Simulation summary

Q: What does DFT (PBE) give for Cr2MoC2N (space group R-3m)?
A: The density is 7.36 g/cc, the energy relative to the most stable decomposition products is 143 meV per atom, the cohesion energy is 6.04 eV per atom and the density of states at the Fermi level is 0.36 per eV per atom.

Q: What does DFT (r2SCAN) give for FeSb2O6 (space group P4_2/mnm)?
A: The density is 6.36 g/cc, the energy relative to the most stable decomposition products is 12 meV per atom, the cohesion energy is 4.53 eV per atom and the density of states at the Fermi level is 0.18 per eV per atom.

Q: What does r²SCAN+rVV10 give for CuZn2AlSe4 (space group I-4)?
A: The G is 30 GPa and the E is 80 GPa.

Task: estimate the DFT (PBE) result for potassium peroxide (space group Cmce).
Answer: density 2.31 g/cc, energy relative to the most stable decomposition products -29 meV per atom and cohesion energy 3.04 eV per atom